When the (310) surface of SnNbO4 (Cmmm) is calculated with r2SCAN+rVV10 (remark: may be polar), the surface energy is 0.79 J/m^2.
We ran r2SCAN+rVV10 on GaKTe2(211) surface (I4/mcm) and found that its surface energy is 0.35 J/m^2.